Simulation summary

Within r²SCAN, CuPdRhTi (space group Pmmm) is found to have a shear modulus of 91.1 GPa, a Young's modulus of 238 GPa, a Poisson ratio of 0.31, a density of 9.72 g/cm³, a hydrostatic bulk modulus of 204 GPa and a universal anisotropy index of 0.62.
Ba2PtSe (space group P4/mmm) was studied in r²SCAN+rVV10, where its shear modulus equals 21.7 GPa, its Young's modulus equals 55.4 GPa, its Poisson ratio equals 0.27, its density equals 6.68 g/cm³, its hydrostatic bulk modulus equals 41.0 GPa and its universal anisotropy index equals 1.4.